DFT results

| Compound | Case | Method | E(S = 1) − E(S = 0) [kJ/mol] |
|---|---|---|---|
| gaseous Y(phen)(acac)3 | from the crystal with space group P21/c, 4 formula units per primitive cell, hypothetical packing copied from the Er analogue | r2SCAN on an unrelaxed geometry taken from a crystal | 278 |